ordered HgS0.5Te0.5(110) surface (space group I-42d, tetragonal), slab thickness = 6.6 Å; mBEEF (remark: doubtful: it includes the strain energy of another functional's geometry); E_surf 0.15 J m-2
CoAl(11-20) surface (space group P3m1, trigonal), slab thickness = 6.7 Å; HSE03 (remark: doubtful: it includes the strain energy of another functional's geometry); E_surf 1.56 J m-2
ZrNbSb(100) surface (space group Pnma, orthorhombic), slab thickness = 3.7 Å; DFT (PBEsol); E_surf 2.05 J m-2
WIr(110) surface (space group P4/mmm, tetragonal), slab thickness = 7.8 Å; WC (remark: doubtful: it includes the strain energy of another functional's geometry); E_surf 3.94 J m-2